Computed values

We ran HSE06 on Sc in an interstitial position in c-Si (charge +1, spin 1, about C3v symmetry, nucleus: Si with 4 Si at 2.31 to 2.44 Å and 1 Sc at 2.55 Å, 2.55 Å from the atom with the most spin) (remark: the ground state is unsure; the isotropic part lacks core polarization) and found that its isotropic hyperfine constant a(²⁹Si) is 6.09 MHz and its b(²⁹Si) (A∥ = a + 2b) is 0.17 MHz. When a pair made of a missing Si atom and H in an interstitial position in zinc-blende SiC (3C polytype, charge -1, spin 1, about C3v symmetry, nucleus: Si with 4 C at 1.88 to 1.89 Å, 4.65 Å from the atom with the most spin, mean of 6 alike) is calculated with r2SCAN on HSE06 geometries (remark: the isotropic part lacks core polarization), the isotropic hyperfine constant a(²⁹Si) is -1.76 MHz and the b(²⁹Si) (A∥ = a + 2b) is -0.46 MHz.